First-principles data

* Au1 Sc1 Si1 (No. 216): DFT (r2SCAN) density 7.69 g cm⁻³, ΔE vs. competing phases 66 meV/atom, atomization energy per atom 4.76 eV atom⁻¹